DFT results

transition-state theory on r2SCAN+rVV10 (no better than guessing on published processes) predicts that the initial uptake of (2,4-dimethylpentadienyl)(ethylcyclopentadienyl)ruthenium after the inhibitor (dimethylamino)trimethylsilane (100 Pa; a layer with a one-molecule gap in each cell wherever it stays) on clean TiN(100) vs. a-SiO$_{2}$ with 4.1 OH/nm² (gas-phase precursor at a pressure of 10 Pa) (remark: this method missed its lab check on sticking probabilities; first steps on ideal surfaces, not a film's selectivity; one patch of a glass that a learned potential made; the limits are for a further step that takes 1 s or no time; the slab has a lower form; this approach missed its lab check on selectivity; uptake on SiO2 is rough; uptake on TiN(100) may be too high) has a lower end of the estimated range of log10 of the TiN(100) versus SiO$_{2}$ uptake-rate ratio at 150 °C of 11.1, a lower end of the estimated range of log10 of the TiN(100) versus SiO$_{2}$ uptake-rate ratio at 250 °C of 8.6, an upper-bound log10 uptake-rate ratio TiN(100)/SiO$_{2}$ at 150 °C of 13.7 and an upper-bound log10 uptake-rate ratio TiN(100)/SiO$_{2}$ at 250 °C of 11.1.